Calculated properties

crystal & space group & method & mean Bader basin volume (Ti) [Å³] & mean Bader basin volume (Zn) [Å³] & mean Bader basin volume (Al) [Å³] \\
\hline
TiZnAl & Imma & r²SCAN & 13.0 & 19.0 & 13.6 \\